DFT results

Within a collision-limit estimate on PBE0-D3(BJ) with Lindemann falloff, the gas-phase reaction Al(CH3CH(CH2)CH3)2(dmap) → Al(CH3CH(CH2)CH3)2 + dmap (dmap: 1-dimethylamino-2-propoxide) (remark: not checked against measurements) is found to have a log10 of an upper bound on the rate constant in s⁻¹ (300 °C, in 100 Pa of N2) of -27.3.
the gas-phase reaction Al(C2H5)3 → Al(C2H5)2 + C2H5 was studied in a collision-limit estimate on ωB97M(2)//PBE0-D3(BJ) with Lindemann falloff (remark: not checked against measurements), where its log10 of an upper bound on the rate constant in s⁻¹ (300 °C, in 100 Pa of N2) equals -9.8.
Within a collision-limit estimate on PBE0-D3(BJ) with Lindemann falloff, the gas-phase reaction Al(dmap)(CH3)2 → Al(dmap)(CH3) + CH3 (dmap: 1-dimethylamino-2-propoxide) (remark: not checked against measurements) is found to have a log10 of an upper bound on the rate constant in s⁻¹ (300 °C, in 100 Pa of N2) of -13.4.
Within a collision-limit estimate on ωB97M-V//PBE0-D3(BJ) with Lindemann falloff, the gas-phase reaction PF3 → PF2 + F (remark: not checked against measurements) is found to have a log10 of an upper bound on the rate constant in s⁻¹ (300 °C, in 100 Pa of N2) of -36.2.
the gas-phase reaction CH2CHNCH2 → CH2CNCH2 + H was studied in a collision-limit estimate on r²SCAN-D4//PBE0-D3(BJ) with Lindemann falloff (remark: not checked against measurements), where its log10 of an upper bound on the rate constant in s⁻¹ (300 °C, in 100 Pa of N2) equals -16.0.
the gas-phase reaction AlH2(acac) → AlH(acac) + H (acac: acetylacetonate) was studied in a collision-limit estimate on CCSD(T)//PBE0-D3(BJ) with Lindemann falloff (remark: not checked against measurements), where its log10 of an upper bound on the rate constant in s⁻¹ (300 °C, in 100 Pa of N2) equals -14.3.
the gas-phase reaction Rh(CH2CHCHCH2)Cp → Rh(CH2CHCHCH)Cp + H was studied in a collision-limit estimate on ωB97M(2)//PBE0-D3(BJ) with Lindemann falloff (remark: not checked against measurements), where its log10 of an upper bound on the rate constant in s⁻¹ (300 °C, in 100 Pa of N2) equals -20.0.
the gas-phase reaction SiHCl3 → SiHCl2 + Cl was studied in a collision-limit estimate on CCSD(T)//PBE0-D3(BJ) with Lindemann falloff (remark: not checked against measurements), where its log10 of an upper bound on the rate constant in s⁻¹ (300 °C, in 100 Pa of N2) equals -25.6.
Within a collision-limit estimate on PBE0-D3(BJ) with Lindemann falloff, the gas-phase reaction WOCl4 → WCl4 + O (remark: not checked against measurements) is found to have a log10 of an upper bound on the rate constant in s⁻¹ (300 °C, in 100 Pa of N2) of -34.0.
the gas-phase reaction cyclo[C(CH3)CH2CH2CH2CH] → cyclo[C(CH3)CHCH2CH2CH] + H was studied in a collision-limit estimate on r²SCAN-D4//PBE0-D3(BJ) with Lindemann falloff (remark: not checked against measurements), where its log10 of an upper bound on the rate constant in s⁻¹ (300 °C, in 100 Pa of N2) equals -12.7.
the gas-phase reaction HCHO → HCO + H was studied in a collision-limit estimate on ωB97M-V//PBE0-D3(BJ) with Lindemann falloff (remark: not checked against measurements), where its log10 of an upper bound on the rate constant in s⁻¹ (300 °C, in 100 Pa of N2) equals -22.2.
the gas-phase reaction CH3C(CH2)NCH2 → CH3CCH2 + CH2N was studied in a collision-limit estimate on CCSD(T)//PBE0-D3(BJ) with Lindemann falloff (remark: not checked against measurements), where its log10 of an upper bound on the rate constant in s⁻¹ (300 °C, in 100 Pa of N2) equals -12.9.
the gas-phase reaction CH3C(CH3)NH → CH3CNH + CH3 was studied in a collision-limit estimate on CCSD(T)//PBE0-D3(BJ) with Lindemann falloff (remark: not checked against measurements), where its log10 of an upper bound on the rate constant in s⁻¹ (300 °C, in 100 Pa of N2) equals -14.7.
Within a collision-limit estimate on r²SCAN-D4//PBE0-D3(BJ) with Lindemann falloff, the gas-phase reaction BH2OC(CH3)(CHC(CH3)(O)) → BHOC(CH3)(CHC(CH3)(O)) + H (remark: not checked against measurements) is found to have a log10 of an upper bound on the rate constant in s⁻¹ (300 °C, in 100 Pa of N2) of -4.9.
the gas-phase reaction WOF2 → WF2 + O was studied in a collision-limit estimate on PBE0-D3(BJ) with Lindemann falloff (remark: not checked against measurements; spin-orbit coupling is treated only roughly; a ground state's spin is unsure), where its log10 of an upper bound on the rate constant in s⁻¹ (300 °C, in 100 Pa of N2) equals -51.4.
the gas-phase reaction Ir(hfac)(CO)2 → Ir(CF3)(CO)2 + CF3C(O)CHCO (hfac: hexafluoroacetylacetonate) was studied in transition-state theory on ωB97M-V//PBE0-D3(BJ) with Lindemann falloff (remark: this method missed its lab check on main-group rates; the saddle lies below the separated products; a bond opens before this saddle, over an unknown barrier), where its log10 of an upper bound on the rate constant in s⁻¹ (300 °C, in 100 Pa of N2) equals -10.0.
Within transition-state theory on PBE0-D3(BJ) with Lindemann falloff, the gas-phase reaction Sc(N(CH3)2)3 → Sc(CH3NCH2)(N(CH3)2) + HN(CH3)2 (remark: the same calculation in ωB97M-V missed its lab check on main-group rates; the saddle lies below the separated products) is found to have a log10 of an upper bound on the rate constant in s⁻¹ (300 °C, in 100 Pa of N2) of -3.2.
Within a collision-limit estimate on r²SCAN-D4//PBE0-D3(BJ) with Lindemann falloff, the gas-phase reaction CH3C(CH3)C(CH3)CH3 → CH3C(CH2)C(CH3)CH3 + H (remark: not checked against measurements) is found to have a log10 of an upper bound on the rate constant in s⁻¹ (300 °C, in 100 Pa of N2) of -13.0.
the gas-phase reaction TaH3Cp2 → TaH3Cp + Cp was studied in a collision-limit estimate on ωB97M-V//PBE0-D3(BJ) with Lindemann falloff (remark: not checked against measurements), where its log10 of an upper bound on the rate constant in s⁻¹ (300 °C, in 100 Pa of N2) equals -19.5.
Within a collision-limit estimate on PBE0-D3(BJ) with Lindemann falloff, the gas-phase reaction Al(N(CH3)2)2(hfac) → Al(N(CH3)2)2 + hfac (hfac: hexafluoroacetylacetonate) (remark: not checked against measurements) is found to have a log10 of an upper bound on the rate constant in s⁻¹ (300 °C, in 100 Pa of N2) of -29.0.
the gas-phase reaction Hf(CH3)2Cp2 → Hf(CH3)2Cp + Cp was studied in a collision-limit estimate on r²SCAN-D4//PBE0-D3(BJ) with Lindemann falloff (remark: not checked against measurements), where its log10 of an upper bound on the rate constant in s⁻¹ (300 °C, in 100 Pa of N2) equals -15.7.
the gas-phase reaction cyclo[CH(CH2CH3)CH2CH2CH2CH2CH2] → cyclo[CH2CH2CH2CH2CH2CH] + C2H5 was studied in a collision-limit estimate on CCSD(T)//PBE0-D3(BJ) with Lindemann falloff (remark: not checked against measurements), where its log10 of an upper bound on the rate constant in s⁻¹ (300 °C, in 100 Pa of N2) equals -12.6.
the gas-phase reaction Al(acac)I2 → Al(acac)I + I (acac: acetylacetonate) was studied in a collision-limit estimate on PBE0-D3(BJ) with Lindemann falloff (remark: not checked against measurements), where its log10 of an upper bound on the rate constant in s⁻¹ (300 °C, in 100 Pa of N2) equals -15.2.
Within a collision-limit estimate on ωB97M(2)//PBE0-D3(BJ) with Lindemann falloff, the gas-phase reaction Si(CH3)3(N(C(CH3)(NCH3))(CH3)) → Si(CH3)3(N(C(CH3)(N))(CH3)) + CH3 (remark: not checked against measurements) is found to have a log10 of an upper bound on the rate constant in s⁻¹ (300 °C, in 100 Pa of N2) of -10.9.